Simulation summary

We ran DFT (r2SCAN) on trigonal NaCeAu2P2 (sodium cerium gold phosphide) [P-3m1] and found that its total magnetic moment per atom is 0.17 μ_B/atom.

We ran DFT (r2SCAN) on rhombohedral Zr3Ni8In intermetallic [R3m] and found that its Zr 4d projected DOS at the Fermi level (states/eV per Zr atom) is 0.58, its Ni 3d projected DOS at the Fermi level (states/eV per Ni atom) is 0.59, its In 5s projected DOS at the Fermi level (states/eV per In atom) is 0.058 and its In 5p projected DOS at the Fermi level (states/eV per In atom) is 0.47.

When rhombohedral Au7Bi2 intermetallic [R-3m] is calculated with DFT (r2SCAN), the mean net atomic charge of Au from Bader analysis is -0.18 e and the mean net atomic charge of Bi from Bader analysis is 0.64 e.

When tetragonal Zr5SnP2 (zirconium tin phosphide) [I4/mcm] is calculated with DFT (r2SCAN), the mean net atomic charge of Zr from Bader analysis is 1.13 e, the mean net atomic charge of Sn from Bader analysis is -1.91 e and the mean net atomic charge of P from Bader analysis is -1.86 e.

We ran DFT (r2SCAN) on orthorhombic Sr4CuAu3 intermetallic [Pmm2] and found that its wavelength at the reflectance minimum is 390 nm and its dip reflectance is 35 %.

When trigonal Na3InCl6 (sodium indium chloride) [P-31c] is calculated with r2SCAN+rVV10, the atomic volume is 24.9 Å³ per atom.

When B2 TaRu is calculated with DFT (r2SCAN), the unsigned on-site spin magnetic moment (Ru, w/ SOC) is 0.50 μ_B and the total spin magnetization with SOC is 0.53 μB per formula unit.

We ran r2SCAN+rVV10 on Ba4AuS3 [Pmmm] and found that its ρλ along the worst axis is 64.5 ×10⁻¹⁶ Ω m² and its spin polarisation of the current is 26 %.

We ran DFT (r2SCAN) on monoclinic Sr2Au6ZnAl intermetallic [C2/m] and found that its atomic volume is 23.1 Å³ per atom.

When triclinic Ca3Co2Te2O12 [P1] is calculated with r2SCAN+U, the electron effective mass mn* (density of states) is 13 mₑ, the 300 K effective density of conduction-band states NC is 1.1e+21 cm⁻³, the ΔE to next CB (same spin) is 0.02 eV, the hole effective mass mp* is 4.9 mₑ, the density-of-states mass md* for holes is 4.0 mₑ and the effective DOS Nv (T = 300 K) is 2e+20 cm⁻³.

We ran DFT (r2SCAN) on tetragonal Sc2IrGa intermetallic [P4/mmm] and found that its number of electrons in occupied 4p states per Ga atom is 2.5 and its centre of gravity of the occupied Ga 4p states with respect to the Fermi energy is -2.72 eV.

We ran r2SCAN+rVV10 on rhombohedral CsScTe2 (cesium scandium telluride) [R-3m] and found that its bulk modulus K is 34 GPa.

When hexagonal HoHg3 intermetallic [P63/mmc] is calculated with DFT (r2SCAN), the real part of the dielectric constant at a wavelength of 633 nm is -15 and the imaginary relative permittivity (2nk) at 633 nm is 14.

When cubic Ba2ScCmO6 [Fm-3m] is calculated with DFT (r2SCAN), the number of electrons in occupied 5p states per Ba atom is 5.9, the centre of gravity of the occupied Ba 5p states with respect to the Fermi energy is -11.65 eV, the number of electrons in occupied 3d states per Sc atom is 1.2, the centre of gravity of the occupied Sc 3d states with respect to the Fermi energy is -3.21 eV, the Cm 6d electron count per atom (filled states) is 1.6 and the centroid of the occupied Cm 6d PDOS (EF = 0) is -3.49 eV.

We ran DFT (r2SCAN) on orthorhombic Sr3C3H2 [Cmcm] and found that its convex hull distance ΔE_hull is 0.0 meV/atom, its cohesive energy per atom is 4.47 eV atom⁻¹ and its ρ_calc is 3.40 g/cc.

When orthorhombic ZrPdIn2 intermetallic [Cmcm] is calculated with DFT (r2SCAN), the lightness in the CIE L*a*b* color space is 77, the colour parameter a* is -3, the CIELAB b* (+ yellow, − blue) is 7 and the colour coordinate C* (CIELAB) is 7.

When Ni2B [Pnma] is calculated with DFT (r2SCAN), the R at λ = 450 nm is 49 %, the R at λ = 550 nm is 54 %, the R at λ = 633 nm is 59 % and the R at λ = 650 nm is 58 %.

When hexagonal Ti2Nb2GaC3 (titanium niobium gallium carbide) [P63/mmc] is calculated with DFT (r2SCAN), the bulk modulus K is 202 GPa.

When tetragonal ScRu4B4 (scandium ruthenium boride) [I41/acd] is calculated with DFT (r2SCAN), the modulus of elasticity in shear is 101 GPa, the modulus of elasticity is 268 GPa, the Poisson ratio is 0.33, the ρ_calc is 8.13 g/cc, the K is 265 GPa and the universal anisotropy factor AU is 0.02.

When tetragonal La5IrSe4 (lanthanum iridium selenide) [I4/mmm] is calculated with r2SCAN+rVV10 (remark: metallic, and in good metals electrons carry most of the heat), the K/G is 2.03, the longitudinal sound velocity is 4.11 km s⁻¹, the S-wave velocity VS is 2.24 km s⁻¹, the mean sound velocity vm is 2.50 km s⁻¹, the Debye temp. is 246 K and the lower limit of lattice thermal conductivity is 0.52 W/(m K).

When hexagonal CaLa3Rh2Si6 (calcium lanthanum rhodium silicide) [P6/mmm] is calculated with DFT (r2SCAN), the La quadrupolar coupling constant CQ (absolute value) is 35.5 MHz, the position of the highest-frequency peak in the lanthanum NQR spectrum is 6.92 MHz, the electric field gradient (EFG) Vzz at rhodium nuclei is 14.7 ×10²¹ V/m², the Rh-site field-gradient asymmetry parameter is 0.00, the electric field gradient (EFG) Vzz at silicon nuclei is -1.49 ×10²¹ V/m² and the Si-site field-gradient asymmetry parameter is 0.48.

When trigonal Li14Cd2O9 (lithium cadmium oxide) [P-3] is calculated with DFT (r2SCAN), the mean net atomic charge of Li from Bader analysis is 0.88 e, the mean net atomic charge of Cd from Bader analysis is 1.01 e and the mean net atomic charge of O from Bader analysis is -1.59 e.

We ran DFT (r2SCAN) on BaSr14La [P4/mmm] and found that its atomic volume is 55.6 Å³ per atom.

We ran DFT (r2SCAN) on LaPd4Sb2 [P42/mnm] and found that its Pd quadrupolar coupling constant CQ (absolute value) is 29.6 MHz, its position of the highest-frequency peak in the palladium NQR spectrum is 8.11 MHz, its electric field gradient (EFG) Vzz at antimony nuclei is -18.4 ×10²¹ V/m², its Sb-site field-gradient asymmetry parameter is 0.77, its Sb quadrupolar coupling constant CQ (absolute value) is 242 MHz and its position of the highest-frequency peak in the antimony NQR spectrum is 66.4 MHz.